Computed values

intermetallic InCu$_2$Sn$_4$ (space group #166) by PET-OMAD-S (machine-learned potential) (remark: without LO-TO splitting) => ω$_{max}$(Γ) 155 1/cm
strontium copper germanide (SrCuGe$_2$) (space group #166) by DFT (PBEsol) (remark: without LO-TO splitting) => ω$_{max}$(Γ) 210 1/cm
silver copper gallium oxide (AgCuGa$_2$O$_4$) (space group #187), 1.5 GPa by DFT (PBEsol) (remark: without LO-TO splitting) => ω$_{max}$(Γ) 734 1/cm
intermetallic Ta$_3$Cr (space group #123), (100) in-plane biaxial strain of -2% by DFT (PBEsol) (remark: without LO-TO splitting) => ω$_{max}$(Γ) 267 1/cm
tungsten vanadium tantalum carbide (WV$_2$TaC$_4$) (space group #25) by PET-OMAD-S (machine-learned potential) (remark: without LO-TO splitting) => ω$_{max}$(Γ) 700 1/cm
hafnium tin oxide (HfSnO$_4$) (space group #11) by PET-OMAD-S (machine-learned potential) (remark: without LO-TO splitting) => ω$_{max}$(Γ) 681 1/cm
yttrium platinum phosphide (YPtP) (space group #187) by DFT (r2SCAN) (remark: without LO-TO splitting) => ω$_{max}$(Γ) 317 1/cm
TiGe2O6 (space group P-31m) by DFT-LDA (remark: without LO-TO splitting) => ω$_{max}$(Γ) 763 1/cm
B11 AuTi, +2.4% [001] uniaxial strain by DFT-LDA (remark: without LO-TO splitting) => ω$_{max}$(Γ) 290 1/cm
scandium aluminum nitride (Sc$_3$AlN$_4$) (space group #139) by DFT (PBEsol) (remark: without LO-TO splitting) => ω$_{max}$(Γ) 596 1/cm
rubidium mercury phosphide (Rb$_4$HgP$_2$) (space group #166) by PET-OMAD-S (machine-learned potential) (remark: without LO-TO splitting) => ω$_{max}$(Γ) 326 1/cm
GeMgRb$_2$Te$_4$ (space group #121) by DFT (r2SCAN) (remark: without LO-TO splitting) => ω$_{max}$(Γ) 265 1/cm
thallium bismuth telluride (Tl$_3$BiTe$_4$) (space group #139) by PET-MAD-S 1.6 (machine-learned potential) (remark: without LO-TO splitting) => ω$_{max}$(Γ) 104 1/cm
hafnium zinc indium nitride (Hf$_4$ZnInN$_2$) (space group #187) by SevenNet-0 (machine-learned potential) (remark: without LO-TO splitting) => ω$_{max}$(Γ) 444 1/cm
Hg$_5$S$_2$Se$_3$ (space group #160) by PET-OMat-S+D3(BJ) (machine-learned potential) (remark: without LO-TO splitting) => ω$_{max}$(Γ) 263 1/cm
K2Na2SeTe (space group P4mm) by DFT-LDA (remark: without LO-TO splitting) => ω$_{max}$(Γ) 209 1/cm